We ran DFT-r2SCAN on tetragonal Sr$_2$PdZn$_3$Ga$_4$ [P$\bar{4}$m2, No. 115] and found that its ⟨V$_{Bader}$⟩(Sr) is 19.0 Å³, its ⟨V$_{Bader}$⟩(Pd) is 22.9 Å³, its ⟨V$_{Bader}$⟩(Zn) is 19.1 Å³ and its ⟨V$_{Bader}$⟩(Ga) is 20.8 Å³.

We ran DFT-r2SCAN on monoclinic Nb$_2$Mn$_3$Ga [C2, No. 5] and found that its ⟨V$_{Bader}$⟩(Nb) is 16.6 Å³, its ⟨V$_{Bader}$⟩(Mn) is 13.6 Å³ and its ⟨V$_{Bader}$⟩(Ga) is 15.4 Å³.